Computed values

unsupported (11-20) slab of corundum-type α-Al2O3 (space group R-3c) containing 6 cation layers, indices based on a 4.8 × 4.8 × 13.0 Å unit cell, +2% in-plane biaxial strain, no adsorbates
functional: r²SCAN+rVV10
remark: not checked against measurements
bulk stress σ_xx at the same strain (x along the 5.22 Å in-plane cell edge, tension positive): 11.04 GPa
σ_yy of the identically strained bulk (in-plane y ⊥ 5.22 Å lattice vector, tensile > 0): 9.28 GPa
magnitude of the in-plane shear stress along the 5.22 Å cell edge in the bulk crystal at the same strain: 0.08 GPa
surface stress f along the 5.22 Å cell axis (f > 0 for tension): -0.25 N/m
τ_⊥ (surface stress normal to the 5.22 Å cell edge, tension positive): 3.27 N/m
magnitude of the shear component of the surface stress along the 5.22 Å axis: 1.88 N/m